Computed values

Compound; Space group; Method; Bulk modulus [GPa]
BaNi2PAs; I4mm; PET-OMat-S (machine-learned potential); 68
TiSiN₂O; P2₁; SevenNet-l3i5 (machine-learned potential); 112